Simulation summary

compound	space group	case	lab value	functional	remark	result
Ge7C	P3m1	-	-	LDA+SOC	-	calculated bandgap 0.00 eV
MoNb₃S₅Se₃	Cm, No. 8	-	-	PBE+D3(BJ)	-	mean Nb-site bond distance (CN = 6) 2.513 Å
MoSeS	P3̄m1, No. 164	-	-	GW (G₀W₀@LDA)	-	calculated smallest direct gap 1.989 eV
anatase-type SnO₂	-	-	SnO2 (P42/mnm): electron mass = 0.3 m_e (density-of-states)	PBE	-	conduction-band effective mass 0.20 m_e
ordered HgS₀.₂₅Se₀.₅Te₀.₂₅	P3m1, No. 156	-	-	Stillinger-Weber (force field)	-	lowest zone-centre optic mode frequency (negative when imaginary) 30.20 cm⁻¹
MgZnSe2	P3m1	-	-	PBE	-	unit-cell parameter a 4.143 Å; c-axis length 13.59 Å; crystallographic density Dx 4.071 g/cm3; nearest-neighbor distance averaged over all atoms 2.520 Å
C	Cmcm, No. 63	-	C (diamond, Fd-3m): smallest direct gap = 7.3 eV (298 K)	PBE0	-	calculated smallest direct gap 5.468 eV
CsSe₂O₆	Fd3̄m, No. 227	-	-	r2SCAN+D4	-	enthalpy of formation -0.77 eV atom⁻¹
Nb₂TaC₃	P2/m, No. 10	-	-	PBEsol	-	enthalpy of formation -0.66 eV atom⁻¹
Mg₂AsCl	R3m, No. 160	+2.25% uniaxial strain along [0001]	-	PBE	-	mean lateral strain ε_lat -0.288 %
SnCo₂LuGe	I4mm, No. 107	-	-	PBE	-	crystallographic density Dx 9.285 g/cm3; nearest-neighbor distance averaged over all atoms 2.490 Å; unit-cell parameter a 4.005 Å; c-axis length 10.80 Å; mean Lu-site bond distance (CN = 12) 3.103 Å
ordered Zr₀.₅Ti₀.₅N	P4/mmm, No. 123	-	-	PBE	-	lowest zone-centre optic mode frequency (negative when imaginary) 218.8 cm⁻¹
ordered Ge₀.₇₅Si₀.₂₅	P3m1, No. 156	-	-	PBE+D3	-	calculated bandgap 0.00 eV
GaScYN₃	P3m1, No. 156	-	-	B3LYP	-	calculated bandgap 2.30 eV
Al₃NiPt	P3m1, No. 156	-	-	SevenNet-0 (machine-learned potential)	without LO-TO splitting	highest phonon wavenumber at q = 0 (without LO–TO splitting) 314 cm⁻¹
CaMg2Bi2	P-3m1	-1.5% uniaxial strain along [0001]	-	GW (G₀W₀@PBE)	-	calculated smallest direct gap 0.984 eV